Calculated properties

r²SCAN predicts that Mn₂Ag₃Ba₄O₄S₄(012) in No. 72 has a surface energy σ of 0.64 J/m^2. r²SCAN predicts that the (111) surface of BaRu2Ge2 in Fddd has a surface energy σ of 1.08 J/m^2. r²SCAN predicts that Sn₂Zn₂AsP₃(201̄) in No. 5 (remark: may be polar) has a surface energy σ of 0.94 J/m^2. r²SCAN gives B3 ZnO(110) a surface energy σ of 1.15 J/m^2. r2SCAN+rVV10 gives IrRbS₂(0001) in No. 166 a surface energy σ of 0.66 J/m^2. r2SCAN+rVV10 gives InZnAgTe₃(101) in No. 9 a surface energy σ of 0.41 J/m^2. r²SCAN predicts that RhBaP(100) in No. 198 has a surface energy σ of 1.00 J/m^2. r²SCAN gives Nb₃O(112̄3) in No. 167 a surface energy σ of 1.79 J/m^2.